* ordered ZnTe<sub>0.8</sub>S<sub>0.2</sub> (No. 44): derived from AMSET without the carriers' screening of phonons (r2SCAN's bands fitted to HSE06's, with spin-orbit coupling), and from the phonons' Boltzmann equation (r2SCAN+rVV10) n-type zT_max at 600 K with κ<sub>lat</sub> extrapolated from 300 K 0.067
* SrBiO3 (P21/c): derived from AMSET without the carriers' screening of phonons (r2SCAN's bands fitted to HSE06's, with spin-orbit coupling), and from the phonons' Boltzmann equation (r2SCAN) n-type zT_max at 600 K with κ<sub>lat</sub> extrapolated from 300 K 0.183
* AgSbTeO<sub>6</sub> (No. 163): derived from AMSET without the carriers' screening of phonons (r2SCAN's bands fitted to HSE06's, with spin-orbit coupling), and from the phonons' Boltzmann equation (r2SCAN) n-type zT_max at 600 K with κ<sub>lat</sub> extrapolated from 300 K 0.064
* Zn2Si2AsP3 (C2): derived from AMSET without the carriers' screening of phonons (r2SCAN's bands fitted to HSE06's, with spin-orbit coupling), and from the phonons' Boltzmann equation (r2SCAN) n-type zT_max at 600 K with κ<sub>lat</sub> extrapolated from 300 K 0.1911